First-principles data

Ca2NbMoO6 in P2_1/c, monoclinic, double counting: following, bands: r2scan, kelvin: 600, wavelength: 633 by r2SCAN+DMFT at 600 K with no U on the anions → computed paramagnetic bandgap Eg in the dynamical mean-field theory optics calculation 1.2 eV, DMFT solar absorptance of a 200 nm film 55 %
lead manganite in P6_3/mmc, hexagonal, double counting: following, bands: pbesol, kelvin: 600, wavelength: 633 by PBEsol+DMFT at 600 K with no U on the anions → computed paramagnetic bandgap Eg in the dynamical mean-field theory optics calculation 1.1 eV, DMFT-calculated reflectivity R at λ = 633 nm 32 %, absorption coefficient at a wavelength of 633 nm from dynamical mean-field theory 10.5 per μm, DMFT absorption onset (α = 5 μm⁻¹) in the insulating state 1.7 eV, solar-weighted absorptance of the 200-nm-thick insulator film from dynamical mean-field theory 55 %
Mn2PdO6 in Pbcn, orthorhombic, double counting: following, bands: pbesol, kelvin: 600, wavelength: 633 by PBEsol+DMFT at 600 K with no U on the anions → computed paramagnetic bandgap Eg in the dynamical mean-field theory optics calculation 0.8 eV, DMFT-calculated reflectivity R at λ = 633 nm 35 %, absorption coefficient at a wavelength of 633 nm from dynamical mean-field theory 22.1 per μm, DMFT absorption onset (α = 5 μm⁻¹) in the insulating state 0.9 eV, solar-weighted absorptance of the 200-nm-thick insulator film from dynamical mean-field theory 86 %
Nb3VO5 in P-1, double counting: following, bands: r2scan, kelvin: 600, wavelength: 633 by r2SCAN+DMFT at 600 K with no U on the anions → computed paramagnetic bandgap Eg in the dynamical mean-field theory optics calculation 1.2 eV, DMFT-calculated reflectivity R at λ = 633 nm 39 %, absorption coefficient at a wavelength of 633 nm from dynamical mean-field theory 21.4 per μm, DMFT absorption onset (α = 5 μm⁻¹) in the insulating state 1.3 eV, solar-weighted absorptance of the 200-nm-thick insulator film from dynamical mean-field theory 70 %
iron(III) vanadate in P-1, triclinic, double counting: following, bands: pbesol, kelvin: 600, wavelength: 633 by PBEsol+DMFT at 600 K with no U on the anions → computed paramagnetic bandgap Eg in the dynamical mean-field theory optics calculation 1.4 eV, DMFT-calculated reflectivity R at λ = 633 nm 32 %, absorption coefficient at a wavelength of 633 nm from dynamical mean-field theory 18.7 per μm, DMFT absorption onset (α = 5 μm⁻¹) in the insulating state 1.5 eV, DMFT solar absorptance of a 200 nm film 60 % [expt.: FeVO4 (phase I, P-1): band gap = 2.1 eV]
ZnCrRhO4 in P4122, double counting: following, bands: r2scan, kelvin: 600, wavelength: 633 by r2SCAN+DMFT at 600 K with no U on the anions → computed paramagnetic bandgap Eg in the dynamical mean-field theory optics calculation 1.8 eV, DMFT-calculated reflectivity R at λ = 633 nm 20 %, absorption coefficient at a wavelength of 633 nm from dynamical mean-field theory 0.9 per μm, DMFT absorption onset (α = 5 μm⁻¹) in the insulating state 2.3 eV, DMFT solar absorptance of a 200 nm film 27 %
Fe2WO5 in Cc, monoclinic, double counting: following, bands: pbesol, kelvin: 600, wavelength: 633 by PBEsol+DMFT at 600 K with no U on the anions → computed paramagnetic bandgap Eg in the dynamical mean-field theory optics calculation 1.2 eV, DMFT-calculated reflectivity R at λ = 633 nm 20 %, absorption coefficient at a wavelength of 633 nm from dynamical mean-field theory 4.3 per μm, DMFT absorption onset (α = 5 μm⁻¹) in the insulating state 2.0 eV, solar-weighted absorptance of the 200-nm-thick insulator film from dynamical mean-field theory 50 %
CsNiO2 in I-42d, tetragonal, double counting: following, bands: r2scan, kelvin: 600, wavelength: 633 by r2SCAN+DMFT at 600 K with no U on the anions (remark: as a metal, which may be false) → computed paramagnetic bandgap Eg in the dynamical mean-field theory optics calculation 0.0 eV, DMFT-calculated reflectivity R at λ = 633 nm 49 %, absorption coefficient at a wavelength of 633 nm from dynamical mean-field theory 36.8 per μm, DMFT optical spectral weight below 0.5 eV relative to band theory 88 %, DMFT solar absorptance of a flat metal surface 55 %, light transmittance τv (metal film, thickness 10 nm, DMFT) 76 %
MgFe2PdO6 in R3, rhombohedral, double counting: following, bands: pbesol, kelvin: 600, wavelength: 633 by PBEsol+DMFT at 600 K with no U on the anions → computed paramagnetic bandgap Eg in the dynamical mean-field theory optics calculation 0.6 eV, DMFT-calculated reflectivity R at λ = 633 nm 15 %, absorption coefficient at a wavelength of 633 nm from dynamical mean-field theory 3.3 per μm, DMFT absorption onset (α = 5 μm⁻¹) in the insulating state 0.8 eV, DMFT solar absorptance of a 200 nm film 80 %
hausmannite (trimanganese tetroxide), double counting: following, bands: pbesol, kelvin: 600, wavelength: 633 by PBEsol+DMFT at 600 K with no U on the anions → computed paramagnetic bandgap Eg in the dynamical mean-field theory optics calculation 1.5 eV, DMFT-calculated reflectivity R at λ = 633 nm 15 %, absorption coefficient at a wavelength of 633 nm from dynamical mean-field theory 2.5 per μm, DMFT absorption onset (α = 5 μm⁻¹) in the insulating state 2.6 eV, DMFT solar absorptance of a 200 nm film 31 %
Pr2Fe2O3Te2 in I4/mmm, tetragonal, double counting: following, bands: pbesol, kelvin: 600, wavelength: 633 by PBEsol+DMFT at 600 K with no U on the anions (remark: 4f levels left out) → computed paramagnetic bandgap Eg in the dynamical mean-field theory optics calculation 1.2 eV, DMFT-calculated reflectivity R at λ = 633 nm 27 %, absorption coefficient at a wavelength of 633 nm from dynamical mean-field theory 2.4 per μm, DMFT absorption onset (α = 5 μm⁻¹) in the insulating state 2.2 eV, DMFT solar absorptance of a 200 nm film 38 %
Nb2V4O9 in P-3c1, trigonal, double counting: following, bands: r2scan, kelvin: 600, wavelength: 633 by r2SCAN+DMFT at 600 K with no U on the anions → computed paramagnetic bandgap Eg in the dynamical mean-field theory optics calculation 1.6 eV, DMFT solar absorptance of a 200 nm film 46 %
MnPdO4 in P2/c, monoclinic, double counting: following, bands: pbesol, kelvin: 600, wavelength: 633 by PBEsol+DMFT at 600 K with no U on the anions → computed paramagnetic bandgap Eg in the dynamical mean-field theory optics calculation 0.6 eV, DMFT-calculated reflectivity R at λ = 633 nm 38 %, absorption coefficient at a wavelength of 633 nm from dynamical mean-field theory 30.3 per μm, DMFT absorption onset (α = 5 μm⁻¹) in the insulating state 0.8 eV, solar-weighted absorptance of the 200-nm-thick insulator film from dynamical mean-field theory 92 %
Nb3V3O8 in P2/m, double counting: following, bands: r2scan, kelvin: 600, wavelength: 633 by r2SCAN+DMFT at 600 K with no U on the anions → computed paramagnetic bandgap Eg in the dynamical mean-field theory optics calculation 1.2 eV, DMFT-calculated reflectivity R at λ = 633 nm 34 %, absorption coefficient at a wavelength of 633 nm from dynamical mean-field theory 23.0 per μm, DMFT absorption onset (α = 5 μm⁻¹) in the insulating state 1.4 eV, solar-weighted absorptance of the 200-nm-thick insulator film from dynamical mean-field theory 70 %
inverse spinel nickel manganite in P4_122, tetragonal, double counting: following, bands: r2scan, kelvin: 600, wavelength: 633 by r2SCAN+DMFT at 600 K with no U on the anions (remark: with a gap that is probably too wide) → computed paramagnetic bandgap Eg in the dynamical mean-field theory optics calculation 2.3 eV, DMFT-calculated reflectivity R at λ = 633 nm 15 %, absorption coefficient at a wavelength of 633 nm from dynamical mean-field theory 0.0 per μm, DMFT absorption onset (α = 5 μm⁻¹) in the insulating state 2.6 eV, DMFT solar absorptance of a 200 nm film 16 %
Cr3O5 in C2/c, monoclinic, double counting: following, bands: r2scan, kelvin: 600, wavelength: 633 by r2SCAN+DMFT at 600 K with no U on the anions → computed paramagnetic bandgap Eg in the dynamical mean-field theory optics calculation 0.0 eV, DMFT-calculated reflectivity R at λ = 633 nm 20 %, absorption coefficient at a wavelength of 633 nm from dynamical mean-field theory 13.4 per μm, DMFT optical spectral weight below 0.5 eV relative to band theory 14 %, DMFT solar absorptance of a flat metal surface 77 %, light transmittance τv (metal film, thickness 10 nm, DMFT) 69 %
Ni3SiO6 in R3, double counting: following, bands: r2scan, kelvin: 600, wavelength: 633 by r2SCAN+DMFT at 600 K with no U on the anions → computed paramagnetic bandgap Eg in the dynamical mean-field theory optics calculation 1.2 eV, DMFT-calculated reflectivity R at λ = 633 nm 17 %, absorption coefficient at a wavelength of 633 nm from dynamical mean-field theory 13.3 per μm, DMFT absorption onset (α = 5 μm⁻¹) in the insulating state 1.2 eV, DMFT solar absorptance of a 200 nm film 77 %
NiCoO3 in P-1, triclinic, double counting: following, bands: r2scan, kelvin: 600, wavelength: 633 by r2SCAN+DMFT at 600 K with no U on the anions (remark: as a metal, which may be false) → computed paramagnetic bandgap Eg in the dynamical mean-field theory optics calculation 0.0 eV, DMFT-calculated reflectivity R at λ = 633 nm 33 %, absorption coefficient at a wavelength of 633 nm from dynamical mean-field theory 33.9 per μm, DMFT optical spectral weight below 0.5 eV relative to band theory 62 %, DMFT solar absorptance of a flat metal surface 59 %, light transmittance τv (metal film, thickness 10 nm, DMFT) 49 %
Y2GaRuO6 in P2_1/c, monoclinic, double counting: following, bands: r2scan, kelvin: 600, wavelength: 633 by r2SCAN+DMFT at 600 K with no U on the anions (remark: as a metal, which may be false) → computed paramagnetic bandgap Eg in the dynamical mean-field theory optics calculation 0.0 eV, DMFT-calculated reflectivity R at λ = 633 nm 17 %, absorption coefficient at a wavelength of 633 nm from dynamical mean-field theory 0.7 per μm, DMFT optical spectral weight below 0.5 eV relative to band theory 5 %, DMFT solar absorptance of a flat metal surface 83 %, light transmittance τv (metal film, thickness 10 nm, DMFT) 90 %
BIG in R3c, rhombohedral, double counting: following, bands: pbesol, kelvin: 600, wavelength: 633 by PBEsol+DMFT at 600 K with no U on the anions → computed paramagnetic bandgap Eg in the dynamical mean-field theory optics calculation 2.3 eV, DMFT-calculated reflectivity R at λ = 633 nm 19 %, absorption coefficient at a wavelength of 633 nm from dynamical mean-field theory 0.0 per μm, DMFT absorption onset (α = 5 μm⁻¹) in the insulating state 2.9 eV, solar-weighted absorptance of the 200-nm-thick insulator film from dynamical mean-field theory 12 %